Computed values

Formula; Case; Method; Remark; Core-level Si 2p3/2 binding energy (from the vacuum level of the adsorbate-free surface, calibrated to one measured line) [eV]; Core-level Si 2p3/2 binding-energy shift (relative to the substrate's own line) [eV]
pristine β-Si3N4(0001); "surface Si atom (bonded to 3 N, and to C of the adsorbate; 0.2 Å below the adsorbate-free surface's top heavy atom) beside intact adsorbed AlEt3, adsorbed at an areal density of 0.67/nm²"; HSE06 ΔSCF on r²SCAN+rVV10 geometries; "its lab check passed, but had no case like this; the surface is metastable, as it has a lower form; at best metastable, as a reacted form is lower"; 106.25; -0.56
Si0.5Ge0.5(100)-p(2×2) (clean, asymmetric-dimer model); Si atom (bonded to 3 C and Cl) of intact adsorbed SiMe3Cl, adsorbed at an areal density of 0.82/nm²; PBEsol ΔSCF on r²SCAN+rVV10 geometries; "its lab check passed, but had no case like this; one random arrangement of the alloy; at best metastable, as a reacted form is lower"; 106.63; 2.34
H/Si(100)-(2×1) (1 ML, one H per dimer atom); "surface Si atom (bonded to H and 2 Si, and to N of the adsorbate; 0.1 Å above the adsorbate-free surface's top heavy atom; one of 2 alike) beside reacted NO (inserted into a surface Si-Si bond), adsorbed at an areal density of 0.85/nm²"; PBEsol ΔSCF on r²SCAN+rVV10 geometries; "its lab check passed, but had no case like this; other products may be lower"; 104.71; 0.72
CH3-terminated amorphous SiO2 (4.1 Si-CH3 nm⁻²); "surface Si atom (bonded to 4 O, and to F of the adsorbate; 3.3 Å below the adsorbate-free surface's top heavy atom) beside adsorbed atomic F, adsorbed at an areal density of 0.69/nm²"; HSE06 ΔSCF on r²SCAN+rVV10 geometries; "its lab check passed, but had no case like this; one small patch, and a learned potential made the glass; at best metastable, as a reacted form is lower"; 108.42; 0.32